Calculated properties

When rock-salt CaO with 8 Sr for Ca in 16 formula units (one quasi-random cell, stress-free) is calculated with PBEsol (remark: not checked against measurements), the energy relative to 0.5 rock-salt CaO + 0.5 rock-salt SrO is 66.8 meV per formula unit.